Simulation summary

Calculations on MoCr2Ir5 (space group #42) with r²SCAN yield a C44 of 113 GPa, a C55 of 177 GPa and a C66 of 156 GPa. Calculations on VMnCo2 (space group #123) with r²SCAN (remark: elastically unstable) yield a C11 of 176 GPa, a C12 of 183 GPa, a C13 of 125 GPa, a C33 of 215 GPa, a C44 of 110 GPa and a C66 of 143 GPa. Calculations on Ca5Pt2Ge (space group I4/mcm) with r²SCAN yield a C11 of 75.0 GPa, a C12 of 38.3 GPa, a C13 of 33.0 GPa, a C33 of 57.5 GPa, a C44 of 23.6 GPa and a C66 of 27.6 GPa. With r²SCAN, we obtain for Pd2ZnAl6 (space group #12) a C46 of -24.8 GPa.